Simulation summary

We ran r2SCAN meta-GGA on SrEuO2 in R-3m and found that its mean atomic volume is 16.7 A^3/atom.
When orthorhombic PtY2Se in Cmcm, #63 is calculated with optB86b-vdW, the mean atomic volume is 23.0 A^3/atom.
We ran r2SCAN+U on cubic VMg6O8 in Fm-3m, #225 and found that its mean atomic volume is 9.9 A^3/atom.
When tetragonal Sn4RuMn in I422, #97 is calculated with r2SCAN meta-GGA, the mean atomic volume is 20.0 A^3/atom.
When rhombohedral NiFe4 in R-3m, #166 is calculated with r2SCAN+rVV10, the mean atomic volume is 11.5 A^3/atom.
When rhombohedral Pt3Se4 in R-3m, #166 is calculated with r2SCAN+rVV10, the mean atomic volume is 20.0 A^3/atom.
When orthorhombic Sc12NiCa24O36 in Pmmm, #47 (ISPIN = 1) is calculated with r2SCAN meta-GGA, the mean atomic volume is 12.8 A^3/atom.
We ran r2SCANh on orthorhombic GaMg2PN4 in Pmn21, #31 and found that its mean atomic volume is 10.9 A^3/atom.
When cubic HgAu7 in Fm-3m, #225 is calculated with r2SCAN+rVV10, the mean atomic volume is 17.6 A^3/atom.
We ran r2SCAN meta-GGA on orthorhombic GaY3S6 in Cmc21, #36 and found that its mean atomic volume is 22.9 A^3/atom.
When cubic PbRu in P213, #198 is calculated with r2SCAN meta-GGA, the mean atomic volume is 18.8 A^3/atom.
We ran r2SCAN meta-GGA on tetragonal cesium lead iodide dibromide in P4/mbm, #127 and found that its mean atomic volume is 42.9 A^3/atom.
We ran r2SCAN meta-GGA on tetragonal TaBa2O4 in I4/mmm, #139 (ISPIN = 1) and found that its mean atomic volume is 16.0 A^3/atom.
We ran r2SCAN meta-GGA on BaCaPrBiO6 in P-1 and found that its mean atomic volume is 15.9 A^3/atom.
When orthorhombic yttrium chromite in Pnma, #62 is calculated with r2SCAN meta-GGA, the mean atomic volume is 10.9 A^3/atom.
We ran r2SCAN meta-GGA on monoclinic Cu4NaSb2 in C2/m, #12 (ISPIN = 1) and found that its mean atomic volume is 18.8 A^3/atom.